{"compound": "chromium molybdenum fluoride (CrMoF₇)", "space_group": "No. 2", "method": "r2SCAN+U", "energy of formation [eV per atom]": -2.8}
{"compound": "hafnium germanide (HfGe)", "space_group": "No. 62", "system": "no spin", "method": "r2SCAN", "energy of formation [eV per atom]": -0.7}
{"compound": "BaPF", "space_group": "No. 11", "method": "r2SCAN", "energy of formation [eV per atom]": -2.5}
{"compound": "AuPd₆CoSe₄S₄", "space_group": "No. 81", "system": "double counting: fixed, bands: pbesol, kelvin: 600", "method": "PBEsol+DMFT at 600 K with a fixed double counting, paramagnetic", "paramagnet's gap by DMFT [eV]": 0.0, "mass enhancement by DMFT": 1.32, "electronic heat capacity coefficient γ by DMFT, per formula unit [mJ/(mol K²)]": 16.3, "paramagnet's largest lasting local moment along one axis by DMFT [μB]": 1.19, "largest instantaneous local moment along one axis by DMFT [μB]": 1.56}
{"compound": "manganese iridium carbide (Mn₃IrC)", "space_group": "No. 221", "method": "r2SCAN", "volume [Å³ per atom]": 12}
{"compound": "CuSi2O5", "space_group": "P2/m", "method": "r2SCAN+U+rVV10", "remark": "the magnetic order is undecided", "largest atomic moment [μB]": 0.75, "magnetisation [T]": 0.13, "lead of parallel spins over the best other order [meV per magnetic atom]": 0.0}
{"compound": "RuSiO₄", "space_group": "No. 109", "method": "r2SCAN", "largest atomic moment [μB]": 0.94, "magnetisation [T]": 0.00, "lead of parallel spins over the best other order [meV per magnetic atom]": -173}
{"compound": "Ir₂FeGa intermetallic", "space_group": "No. 225", "method": "r2SCAN", "net moment [μB per atom]": 1.1}
{"compound": "yttrium magnesium oxide (Y₂Mg₂O₅)", "space_group": "No. 58", "method": "r2SCAN", "density [g/cm³]": 4.31, "energy above competing phases [meV/atom]": 102, "cohesive energy [eV/atom]": 6.24}
{"compound": "yttrium bismuth chloride (Y₂BiCl)", "space_group": "No. 194", "method": "r2SCAN", "net moment [μB per atom]": 0.0}
{"compound": "yttrium zirconium telluride (YZr₂Te₃)", "space_group": "No. 187", "method": "r2SCAN+rVV10", "remark": "the magnetic order is undecided", "net moment [μB per atom]": 0.1}
{"compound": "ordered K₀.₅Li₁.₅S", "space_group": "No. 164", "system": "(011̄1) face", "method": "r2SCAN", "ionization potential [eV]": 4.1}